cubic ScPb₂TaO₆ was studied in TPSS, where its directional harmonic mean hole mass ⟨1/m_h*⟩⁻¹ equals 0.474 mₑ.